First-principles data

BaSr5O6 (space group C2/m) by diffusion Monte Carlo on cohesion (with LDA's fixed nodes, against r2SCAN) → correction by diffusion Monte Carlo to the cohesive energy -0.06 eV per atom
Sc₄C₃ (scandium carbide) (space group I4̄3d) by diffusion Monte Carlo on cohesion (with LDA's fixed nodes, against r2SCAN) → correction by diffusion Monte Carlo to the cohesive energy -0.22 eV per atom
Cs₂C₂ (cesium carbide) (space group P6̄2m) by diffusion Monte Carlo on cohesion (with LDA's fixed nodes, against r2SCAN) → correction by diffusion Monte Carlo to the cohesive energy 0.12 eV per atom
zincblende AlN by diffusion Monte Carlo on cohesion (with LDA's fixed nodes, against r2SCAN) → correction by diffusion Monte Carlo to the cohesive energy -0.02 eV per atom
BaCa2P2 (space group P-3m1) by diffusion Monte Carlo on cohesion (with LDA's fixed nodes, against r2SCAN+rVV10) → correction by diffusion Monte Carlo to the cohesive energy -0.29 eV per atom
CsSbO₂ (space group C2/c) by diffusion Monte Carlo on cohesion (with LDA's fixed nodes, against r2SCAN) → correction by diffusion Monte Carlo to the cohesive energy 0.02 eV per atom
Cs3SI (space group Cmcm) by diffusion Monte Carlo on cohesion (with LDA's fixed nodes, against r2SCAN) → correction by diffusion Monte Carlo to the cohesive energy 0.09 eV per atom
Cs₄(CN)Br₃ (space group Aem2) by diffusion Monte Carlo on cohesion (with LDA's fixed nodes, against r2SCAN) → correction by diffusion Monte Carlo to the cohesive energy 0.09 eV per atom
AlSi5B23 (space group P1) by diffusion Monte Carlo on cohesion (with LDA's fixed nodes, against r2SCAN+rVV10) → correction by diffusion Monte Carlo to the cohesive energy -0.25 eV per atom
As2O3F4 (space group C2/c) by diffusion Monte Carlo on cohesion (with LDA's fixed nodes, against r2SCAN) → correction by diffusion Monte Carlo to the cohesive energy 0.05 eV per atom
Li₄CaSeI₄ (space group P3m1) by diffusion Monte Carlo on cohesion (with LDA's fixed nodes, against r2SCAN) → correction by diffusion Monte Carlo to the cohesive energy 0.05 eV per atom
KP₃I₄ (space group P2₁/c) by diffusion Monte Carlo on cohesion (with LDA's fixed nodes, against r2SCAN+rVV10) → correction by diffusion Monte Carlo to the cohesive energy -0.13 eV per atom